| Crystal | Space group | Method | Remark | Result |
|---|---|---|---|---|
| lithium gallium disulfide | #122 | PBEsol | - | elastic stiffness coefficient c13 41.50 GPa; elastic stiffness coefficient c33 64.44 GPa; elastic stiffness coefficient c44 33.82 GPa; νH 0.301; longitudinal wave velocity of the polycrystalline aggregate 5.054 km/s; aggregate shear-wave velocity VS 2.699 km/s |
| MoFe8 | I4/mmm | PBEsol | doubtful | elastic stiffness coefficient c13 186.7 GPa; elastic stiffness coefficient c33 310.6 GPa; elastic stiffness coefficient c44 133.5 GPa; maximum local spin moment 2.227 μ_B; νH 0.307; longitudinal wave velocity of the polycrystalline aggregate 6.399 km/s |